Computed values

Formula; Theory; r(Cl–Si) within the adsorbate [Å]; Maximum Si–Br bond distance in the adsorbate [Å]
SiBr2Cl2 adsorbed on Si-terminated ZrSi2(021) (axes c < a < b); rev-vdW-DF2; 2.04; 2.22